First-principles data

O interstitial near the amorphous Al2O3/monolayer MoS2 interface, in a-Al2O3 2.1 Å from interface 1, nearest neighbours 1 Al + 1 O when q = +2, 2 Al + 1 H when q = -2 by HSE06+D3(BJ) (remark: one site in one model; a metastable level; includes a wider rearrangement of the stack; not converged with the cell's size; an unsure charge correction; its depth differs with its charge; this method missed its lab check) -> E(+2/+1) − E_v, 1L-MoS2 1.15 eV, (+2/+1) charge transition level relative to the monolayer MoS2 CBM, measured downward 0.97 eV, (+2/+1) charge transition level above the VBM of amorphous Al2O3 1.79 eV, trap depth below the conduction band of amorphous Al2O3, +2/+1 transition 3.65 eV